First-principles data

Calculations on TaRuCN (P3m1) with GGA-PBEsol yield an ab-plane ρ × λ of 16.17 10⁻¹⁶ Ω m² and a ρ0 × λ (∥ c) of 7.258 10⁻¹⁶ Ω m².

Calculations on scheelite-type SrMoO4 (I41/a) with GGA-PBEsol yield a calculated Eg (direct) of 3.694 eV.